MnCo6 [C2/m, monoclinic] by GGA-PBEsol (remark: doubtful) → formation enthalpy 0.06 eV atom⁻¹